H at an interstitial site in amorphous InGaZnO₄ formed by cooling at 3 K/ps, charge +1, H bonded to an O whose neighbours are Ga at 1.88 Å, Zn at 2.05 Å, Zn at 2.21 Å, next O at 1.58 Å from the H / r2SCAN meta-GGA (remark: a learned potential made the glass; this method's wavenumbers just missed their lab check) / ν_O-H (harmonic): 2802 cm^-1 / length of the O–H bond: 1.014 Å / Bader charge of H: 0.62 e